First-principles data

[HSE06] Zr2FeAl3 in P63/mmc, Ni substituting for Al, 1 in 18 (remark: not the ground state): DOS near EF (about ±0.4 eV) = 0.462 states/eV per atom, DOS spin polarization near EF = 17.40 %, total spin magnetic moment of the cell = 9.018 Bohr magnetons, maximum site-projected spin moment = 2.793 Bohr magnetons
[HSE06] Al₃NiPt₂TiHf₂ in Amm2: heat of formation = -0.97 eV/atom
[r²SCAN] Y3BiO7 in P-1, Ge substituting for Bi (site 2 of 2), 1 in 4: total spin magnetic moment of the cell = 1 Bohr magnetons, maximum site-projected spin moment = 0.227 Bohr magnetons
[SevenNet-l3i5 (machine-learned potential)] LaCu2F6 in C2/m: bulk modulus K = 47 GPa
[GGA-PBEsol] Rb2MgCdF6 in Fm-3m, (110) surface, 9.0 Å film: electron affinity (EA) = 4.08 eV
[HSE06] NaYSSe in R3m, (11-20) surface, 4.0 Å film: calculated band gap = 3.81 eV
[HSE12] Ni6AuZn5 in P2/m, (001) surface, 18.7 Å film: calculated band gap = 0.00 eV
[vdW-DF3-opt2] Mg2La2Sb2N in I4/mmm, (001) surface, 8.0 Å film: work function φ = 2.28 eV